Calculated properties

| Crystal | Space group | Case | lab value | Functional | Remark | Result |
|---|---|---|---|---|---|---|
| Al | Fm-3m | - | a = 4.05 Å (298 K, 99.996% purity) | r2SCAN meta-GGA | - | lattice parameter along the a axis 3.995 Å |
| wurtzite-structure AlN containing 2.08 at.% lithium and 4.17 at.% silicon relative to total cations | - | σ = 0, single SQS configuration, Al₄₅Si₂LiN₄₈ | - | r2SCAN meta-GGA | not checked against measurements | unit-cell edge length a 3.103 Å; cell length c 4.971 Å |
| h-BN-like GaN with 16.7% Lu substitution on the cation sublattice, layers constrained to be planar | - | film constrained in plane to the (0001) net of the wurtzite phase, equibiaxial strain 0%, alloy modeled by one Ga₄₀Lu₈N₄₈ SQS | - | r2SCAN+rVV10 | not checked against measurements | unit-cell edge length a 3.265 Å; cell length c 5.048 Å |
| Ruddlesden–Popper (RP) compound Ba₂ZrO₄ | - | epitaxial (001) film at 0% misfit strain, I4/mmm symmetry, axes referred to the undistorted Ruddlesden-Popper cell, a ≤ b | - | r2SCAN+rVV10 | not checked against measurements; functionals give different space groups | unit-cell edge length a 4.182 Å; length of lattice vector b 4.182 Å; unit-cell dimension c 13.436 Å; formula-unit volume 117.51 Å³; average inter-octahedral bond angle at the shared anions 180.0 deg |
| wurtzite-structure GaN containing 8.33 at.% calcium and 8.33 at.% zirconium relative to total cations | - | σ = 0, single SQS configuration, Ga₄₀Ca₄Zr₄N₄₈ | - | DFT-LDA | not checked against measurements | unit-cell edge length a 3.239 Å; cell length c 5.185 Å |
| zinc blende GaN with B on 8.33% of the cation sites | - | stress-free, one quasi-random Ga44B4N48 cell | - | DFT-LDA | not checked against measurements | unit-cell edge length a 4.384 Å |
| zinc blende AlN with Zn on 8.33% of the cation sites and Hf on 8.33% of the cation sites | - | stress-free, one quasi-random Al40Zn4Hf4N48 cell | - | DFT (PBEsol) | not checked against measurements | unit-cell edge length a 4.438 Å |
| NaCl-type GaN with zinc substituting for 8.33% of the cations and oxygen for 8.33% of the anions | - | σ = 0, single SQS configuration, Ga₄₄Zn₄N₄₄O₄ | - | r2SCAN meta-GGA | not checked against measurements | unit-cell edge length a 4.229 Å |